DFT results

| Compound | System | Functional | Remark | 300 K lattice thermal conductivity k<sub>⊥c</sub> [W m-1 K-1] | Lattice contribution to the thermal conductivity in the c direction at 300 K [W m-1 K-1] |
|---|---|---|---|---|---|
| w-AlN | iron-for-aluminum substitution, defect conc. 1E20/cm3, q = +1, 4 unpaired e⁻, excl. free-carrier scattering | HSE06 (partly with r2SCAN force constants) + T-matrix and Boltzmann transport | the same calculation in r2SCAN missed its lab check on dopants that give free carriers; the defect's scattering is probably a little low; leaves out scattering by the defect's spin or reorientation | 162 | 158 |